Simulation summary

Within MACE-MPA-0 (machine-learned potential), a (1 1 0)-oriented CrRh surface (No. 123) (5.5-Å-thick slab) is found to have a surface energy σ of 2.21 J/m^2. a (1 0 0)-oriented V3Mo3Al surface (No. 2) (10.2-Å-thick slab) was studied in HSE12 (remark: doubtful: it includes the strain energy of another functional's geometry), where its surface energy σ equals 2.93 J/m^2. a (1 0 0)-oriented LaRhNiSnAs surface (No. 129) (12.8-Å-thick slab) was studied in PBEsol, where its surface energy σ equals 1.04 J/m^2. a (1 0 1)-oriented Hf5TiRh4 surface (No. 123) (9.6-Å-thick slab) was studied in HSEsol (remark: doubtful: it includes the strain energy of another functional's geometry), where its surface energy σ equals 2.51 J/m^2. Within MACE-MPA-0+D3(BJ) (machine-learned potential), the (100) surface of HgZn4Te5 (Imm2) (8.7 Å film) is found to have a surface energy σ of 0.36 J/m^2. Within r²SCAN, a (11-20)-oriented La2AgSi3 surface (No. 187) (6.3-Å-thick slab) is found to have a surface energy σ of 1.10 J/m^2. The (10-10) surface of Sc2Se (P63/mmc) (9.2 Å film) was studied in LDA (remark: doubtful: it includes the strain energy of another functional's geometry), where its surface energy σ equals 1.26 J/m^2. a (11-20)-oriented Hf2AlN surface (No. 166) (9.5-Å-thick slab) was studied in HSE06 (remark: doubtful: it includes the strain energy of another functional's geometry), where its surface energy σ equals 2.01 J/m^2. The (0001) surface of Au3Ag (P63/mmc) (7.2 Å film) was studied in r²SCAN+rVV10 (remark: doubtful: it includes the strain energy of another functional's geometry), where its surface energy σ equals 1.13 J/m^2. a (0 1 0)-oriented Ag2HgSnS3Te surface (No. 8) (4.1-Å-thick slab) was studied in PBEsol, where its surface energy σ equals 0.40 J/m^2. Within HSE06, a (0 1 0)-oriented In3NAsSb surface (No. 8) (4.1-Å-thick slab) (remark: doubtful: it includes the strain energy of another functional's geometry) is found to have a surface energy σ of 0.33 J/m^2. Within r²SCAN, the (10-11) surface of CoNi (P-3m1) (8.2 Å film) is found to have a surface energy σ of 2.89 J/m^2. The (11-20) surface of MgHg3Te4 (R3m) (6.9 Å film) was studied in HSE06 (remark: doubtful: it includes the strain energy of another functional's geometry), where its surface energy σ equals 0.20 J/m^2. Within vdW-DF2, a (0 1 0)-oriented LaRuSi2 surface (No. 11) (4.1-Å-thick slab) (remark: doubtful: it includes the strain energy of another functional's geometry) is found to have a surface energy σ of 0.95 J/m^2. Within r²SCAN, a (1 0 0)-oriented SrZnRhSn2 surface (No. 129) (4.6-Å-thick slab) is found to have a surface energy σ of 0.73 J/m^2. Within PBEsol, a (11-20)-oriented HfTaB4 surface (No. 191) (7.8-Å-thick slab) is found to have a surface energy σ of 3.17 J/m^2. Within rev-vdW-DF2, a (10-10)-oriented La2Rh3Ge surface (No. 194) (14.6-Å-thick slab) (remark: doubtful: it includes the strain energy of another functional's geometry) is found to have a surface energy σ of 1.44 J/m^2. Within r²SCAN+D3(BJ)-ATM+SOC, the (11-20) surface of Al2PSb (R3m) (4.1 Å film) (remark: doubtful: it includes the strain energy of another functional's geometry) is found to have a surface energy σ of 0.64 J/m^2. The (010) surface of Cu2ZnSiO4 (C2/m) (5.6 Å film) was studied in PBEsol, where its surface energy σ equals 0.59 J/m^2. The (110) surface of BaCuAs (I41md) (9.4 Å film) was studied in r²SCAN, where its surface energy σ equals 0.60 J/m^2. Within PBEsol, a (1 0 0)-oriented W5Mo7 surface (No. 12) (6.7-Å-thick slab) is found to have a surface energy σ of 3.40 J/m^2. Within MS1, the (100) surface of UNCl (P4/nmm) (3.8 Å film) (remark: doubtful: it includes the strain energy of another functional's geometry) is found to have a surface energy σ of 0.38 J/m^2. Within r²SCAN+SOC, a (11-20)-oriented KTlI2 surface (No. 166) (9.8-Å-thick slab) (remark: doubtful: it includes the strain energy of another functional's geometry) is found to have a surface energy σ of 0.17 J/m^2. Within HSE06, the (010) surface of BaAgBiTe3 (P21/m) (6.8 Å film) is found to have a surface energy σ of 0.43 J/m^2.